Simulation summary

1. ordered Sn0.5Ge0.25Si0.25 [I-42d, #122], Mg at an interstitial site: r2SCAN (remark: sensitive to the k-mesh, may include the filling of a band) interstitial magnesium binding energy -1.66 eV, single-Mg insertion potential -0.83 V
2. Zr4CoCu [P4/mcc], (211) surface: r2SCAN γ_surf 1.76 J m-2
3. AgMgGaTe3 [C2221, #20]: HSE06+D3 formation enthalpy -0.52 eV per atom
4. RaY2O2 [I4/mmm], (102) surface: r2SCAN+rVV10 γ_surf 0.75 J m-2